Simulation summary

Compound  Space group  System  Functional  Conduction band minimum below the vacuum level [eV]  measured
(001) rock-salt sodium hydride surface  -  7.2-Å-thick slab  DFT (PBEsol)  0.94  -
(100) tin(IV) oxide surface  #87  5.3-Å-thick slab  PBEsol+D3(BJ)  6.54  SnO2 (P42/mnm): electron affinity 4.8 eV
(010) ordered GeS0.5Se0.5 surface  #8  7.7-Å-thick slab  RPBE  3.90  -
MnP2SnS6  -  sheet  DFT-LDA  4.72  -